Computed values

AM05 predicts that CoSb₆S₂ [P6̄2m, #189] has a N(E_F) of 0.750 states/eV per atom.
LDA (VWN)+SOC predicts that Al₂PAs [R3̄m, #166] has a N(E_F) of 0.324 states/eV per atom.
r²SCAN+SOC gives L12 PdCu₃ [Pm3̄m, #221] (remark: doubtful) a N(E_F) of 0.407 states/eV per atom and an average electron speed at the Fermi level of 6.754 10⁵ m/s.
PBEsol predicts that Ni₂AgSn [Fm3̄m, #225] has a N(E_F) of 0.541 states/eV per atom, an average electron speed at the Fermi level of 6.416 10⁵ m/s, a shear modulus (VRH average) of 36.08 GPa, a Young's modulus (Voigt–Reuss–Hill average) of 100.6 GPa, an elastic stiffness constant C11 of 171.4 GPa and an elastic stiffness constant C12 of 152.8 GPa.
LDA gives ZnGeN₂ [P6̄m2, #187] (with the lattice vectors of ZnSiN₂) a N(E_F) of 0.247 states/eV per atom.
LDA (VWN) predicts that GaSb [I4mm, #107] (at 1.5 gigapascals) has a N(E_F) of 0.577 states/eV per atom and an average electron speed at the Fermi level of 8.016 10⁵ m/s.
PBEsol gives PtCo3GeSi3 [Pm] (+2.4% biaxial strain in the (001) plane) a N(E_F) of 0.412 states/eV per atom.
r²SCAN gives Ti₂AlN [P6₃/mmc, #194] a N(E_F) of 0.457 states/eV per atom.
PBEsol predicts that Ta₂MoGa [Fm3̄m, #225] has a N(E_F) of 1.323 states/eV per atom and an average electron speed at the Fermi level of 2.803 10⁵ m/s.
PBE predicts that Rb₂CoSe₂ [Ibam, #72] (remark: not the ground state) has a N(E_F) of 1.143 states/eV per atom, a spin polarization around the Fermi energy of -100 % and a largest atomic spin magnetic moment of 2.248 μ_B.
PBEsol gives Pb₂ZrNbO₆ [Pmm2, #25] a N(E_F) of 0.269 states/eV per atom.
r²SCAN gives Ta3NbC4 [Pm-3m] (+2.4% biaxial strain in the (001) plane, other dimensions held) a N(E_F) of 0.343 states/eV per atom.
r²SCAN predicts that WMoN₂ [Pmm2, #25] (under biaxial strain of +3% in the (010) plane) has a N(E_F) of 0.557 states/eV per atom and an average electron speed at the Fermi level of 5.095 10⁵ m/s.
r²SCAN predicts that Ni2GeSi [P21/m] (at 6 GPa) has a N(E_F) of 0.238 states/eV per atom.
PBEsol gives Fe₂CoPd [P4/mmm, #123] (with the lattice vectors of Fe₂CoNi) a N(E_F) of 1.060 states/eV per atom, an average electron speed at the Fermi level of 2.690 10⁵ m/s, a spin polarization around the Fermi energy of -76.65 % and a largest atomic spin magnetic moment of 2.688 μ_B.
PBEsol gives a free-standing 2D crystal of NbS₂ a N(E_F) of 0.868 states/eV per atom.
vdW-DF-cx gives TaMoSe3Te [P3m1] a N(E_F) of 0.768 states/eV per atom.
PBE+D3(BJ) gives In₂SbBi [P4mm, #99] (at 6 gigapascals) a N(E_F) of 0.382 states/eV per atom.
LDA predicts that HfSeTe [P3m1, #156] (at 2 gigapascals) has a N(E_F) of 0.283 states/eV per atom and an average electron speed at the Fermi level of 4.447 10⁵ m/s.
vdW-DF2 predicts that WTaS₂Se₂ [P3m1, #156] has a N(E_F) of 0.480 states/eV per atom.
PBEsol gives Ag₄PdNiSn₂ [P4̄m2, #115] (remark: doubtful) a N(E_F) of 0.433 states/eV per atom.
r²SCAN predicts that WPb₂ [P6₂22, #180] has a N(E_F) of 0.518 states/eV per atom.
PBE predicts that Zr2Nb3C2N3 [Cm] (+1.5% uniaxial strain along [100]) has a N(E_F) of 0.349 states/eV per atom.
vdW-DF-cx predicts that NbWS₃Se [P3m1, #156] has a N(E_F) of 0.450 states/eV per atom.